MoF6(a) → MoF5(a) + F(a) on Si-terminated Mo3Si(110) predosed to a coverage of 17.7 Mo atoms/nm², slab area 1.35 × 10⁻¹⁴ cm² per cell by RPBE//rev-vdW-DF2 (remark: no saddle, as the path falls straight to the products) → apparent activation energy along the proposed path, relative to the reactant in the gas phase -4.04 eV
amorphous In-Ga-O with In:Ga = 1:5, Ga atom (bonded to 6 O; 2.66 Å from the defect) at interstitial H (charge -1; as a hydroxyl; nearest metals Ga at 2.4 Å, Ga at 2.7 Å, In at 2.7 Å, Ga at 2.8 Å and In at 3.2 Å) by r2SCAN meta-GGA (remark: such values missed their lab check; a learned potential made the glass; it may ionize in a larger cell; metals trap two of the electrons, and in HSE06 such forms are almost never as stable as charge +1) → NQCC C_Q for Ga-71 30.4 MHz, electric field gradient asymmetry parameter 0.26
Al6Re [No. 63], 0.2 at.% Al-rich by r2SCAN + dilute-defect thermodynamics (remark: this method missed its lab check on diffusion in compounds; a lower path may exist; may not be converged with the cell's size) → apparent activation energy of b-axis diffusion at 300 °C, Re vacancy mechanism, formation plus migration 4.24 eV
bare Mo(110), S atom (bonded to C, and to 2 Mo of the surface) of intact adsorbed COS, coverage 0.89 per nm² by RPBE ΔSCF on r2SCAN+rVV10 geometries (remark: not checked against measurements; partly dissociated, with a bond stretched by over 18%; at best metastable, as a reacted form is lower) → S 2p3/2 BE shift (after adding the work function of the surface without adsorbates, reference: S attached to C in COS vapor) -4.14 eV